Computed values

Au12CuIn3 (space group P4/mmm, No. 123), neutral In vacancy (VIn) (site 2 of 2), relative to the pure elements, supercell of 32 atoms / DFT-PBEsol / defect formation energy: 0.89 eV